DFT results

single Mo adatom at a close-packed step on Mo(110) with Ge in every other edge site by r2SCAN+rVV10 (remark: the adatom is metastable, as it's lower once it enters or rearranges the surface; the slab's magnetism may be an artefact; the added element's arrangement is assumed) -> distance to the nearest Mo atom at the step's foot 2.34 Å, qB at the foot of the step -0.04 e, absolute Hirshfeld spin moment at the foot of the step 0.01 μB
single Ru adatom on Ta(110) covered by one pseudomorphic Mo layer by r2SCAN+rVV10 (remark: the added element's arrangement is assumed) -> distance to the closest Mo atom at the energetically most favorable site 2.37 Å, vertical distance above the outermost atom of the clean surface, at the minimum-energy site 1.18 Å, q_Bader at the most stable adsorption site -0.79 e, absolute value of the Hirshfeld-projected spin moment on the adatom, most stable site 0.00 μB
lone ruthenium adatom on otherwise adsorbate-free β-Mo2N(001) by rev-vdW-DF2 -> minimum adatom–Mo distance at the TS of the lowest-barrier hop 2.26 Å, saddle-point height over the outermost atom of the clean surface, lowest-energy hopping path 1.47 Å, Bader charge in the transition state (TS) of the easiest hop -0.26 e, absolute value of the Hirshfeld-projected spin moment on the adatom, easiest-hop TS 0.00 μB